optPBE-vdW gives Y2Ru2O7 pyrochlore a magnetic moment of 0.25 μB/atom.
PBEsol+DMFT gives Mn2CoAl [F-43m] (+0.75% biaxial strain in the (110) plane) a largest lasting moment of a d shell in the paramagnet of 3.198 μB and a largest instantaneous moment of a d shell of 3.444 μB.
DFT-r2SCAN predicts that Ca2MgPt4Ge3 [P-4m2] (-3% biaxial strain in the (110) plane) has a density of states within about 0.2 eV of the Fermi level of 0.424 states/eV per atom and a mean in-plane stress, positive in tension of -0.740 GPa.
optB88-vdW predicts that HfZr2CoNi2Al3 [Amm2] (-2% biaxial strain in the (001) plane) has a density of states within about 0.2 eV of the Fermi level of 0.660 states/eV per atom.
Measurements on NiMoO4 (C2/m) find a formation enthalpy of -251.3 kcal/mol (298 K). optB88-vdW gives wolframite-type NiMoO4 [P2/c] (remark: doubtful: it includes the strain energy of another functional's geometry) a formation energy of -1.84 eV/atom.
PBEsol+DMFT gives W2Au10Zn3Pd [Amm2] (-1% biaxial strain in the (001) plane) a calculated band gap of 0.00 eV.
r2SCAN-L gives CO2-III [Cmce] a hole mass (harmonic mean over directions) of 3.387 m_e.
HSE06@PBE predicts that Cd4GeSiO8 [P2/m] (on the lattice of Cd4SnSiO8) has a calculated band gap of 1.98 eV.
PET-OMat-S (machine-learned potential) gives InAsS2 [C2/m] a bulk modulus of 32 GPa.
SevenNet-0+D3(BJ) (machine-learned potential) predicts that Ba2HgSe2F2 [P-4m2] (remark: without LO-TO splitting) has a highest zone-center phonon of 263 cm-1.
DFT (LDA) predicts that Ge2SiN4 [Fd-3m] (-1.5% biaxial strain parallel to (001)) has a calculated band gap of 1.67 eV.
SCAN+rVV10 gives C10H16N2O3Te4 [C2/c] a calculated smallest direct gap of 1.958 eV.
rSCAN predicts that Nb5Ni [P4/mmm] has a density of states within about 0.2 eV of the Fermi level of 1.149 states/eV per atom.
DFT-HSE06 gives MgRuCuZn [Pmmm] a density of states within about 0.2 eV of the Fermi level of 0.233 states/eV per atom and a mean Fermi velocity of 8.032 10⁵ m/s.
DFT-PBEsol predicts that PbIn2SnO6 [R-3] (under an applied pressure of 1.5 GPa) has a volume of 15.5 Å³/atom.
DFT-PBEsol gives Hf2V2SiGe [Cmmm] a volume of 15.8 Å³/atom.
DD-r2SCANH gives Li2MnCl4 [I-4] (parallel (FM) spin order) a magnetic moment of 0.71 μB/atom.
DFT-PBEsol predicts that SrCuZnAs2 [I-4m2] has a density of states within about 0.2 eV of the Fermi level of 0.344 states/eV per atom.
PET-OMAD-S (machine-learned potential) gives Sr3Au2Sn3Pb [P-1] (P1 order with 0% unlike pairs) a volume of 28.2 Å³/atom.
DFT-PBEsol gives InAs2Al2P5 [C2221] a volume of 20.5 Å³/atom.
DFT-r2SCAN gives Ag3P11 [Cm] (+1% biaxial strain in the (100) plane) a strain normal to the (100) plane of -0.492 %.
r2SCAN+rVV10 predicts that Ge2AlTaO6 [R-3] (100% unlike-species pairs, R-3 ordering) has a hole mass (harmonic mean over directions) of 0.608 m_e.
DFT-PBEsol gives PtRu8 [I4/mmm] (lattice parameters set to PtNi8 values) a density of states within about 0.2 eV of the Fermi level of 0.767 states/eV per atom.
RPA@r2SCAN predicts that Ca2SnO4 [I4/mmm] has a formation energy of -2.62 eV/atom.